the reaction Mo((CH3)3CN)2(C2H5)Cl* → Mo((CH3)3CN)2Cl* + C2H5* on Mo(110) was studied in harmonic transition-state theory on r²SCAN+rVV10//rev-vdW-DF2 (remark: the same calculation in rev-vdW-DF2 missed its lab check on barriers; an earlier saddle may be higher), where its log10 of the backward rate constant in site⁻¹ s⁻¹ at 300 °C and unit coverages equals 6.2.
Within harmonic transition-state theory on rev-vdW-DF2, the reaction MoCl3* → MoCl2* + Cl* on Si-terminated hexagonal MoSi2(10-11) (remark: this method missed its lab check on barriers; a bond is so stretched that an adsorbate may be little more than its pieces; no saddle, as the path falls straight to the products) is found to have a log10 of the backward rate constant in site⁻¹ s⁻¹ at 300 °C and unit coverages of 5.2.